Computed values

r²SCAN predicts that As substituting for Ge in Hf2PdGe2 [P4/mbm] (1 in 12) has a mean density of states in a window of roughly ±0.4 eV centred on E$_{F}$ of 0.371 states/eV per atom.
r²SCAN gives a neutral Cl vacancy in KAcCl4 [P4/mmm] (24-atom cell) a mean outward NN displacement Δr around the defect of -0.031 angstrom and a largest host-atom relaxation distance of 0.074 angstrom.